DFT results

Task: estimate the r2SCAN+rVV10 result for a nanosheet of ordered Hf0.5Zr0.5VS4 (remark: doubtful: it includes the strain energy of another functional's geometry).
Answer: energy of mixing from HfVS4 and ZrVS4 as such sheets 0.178 meV/atom